{"compound": "cesium hexafluorohafnate", "space_group": "P-3m1", "system": "(01-11) slab", "method": "r2SCAN+rVV10", "surface formation energy [J/m²]": 0.27}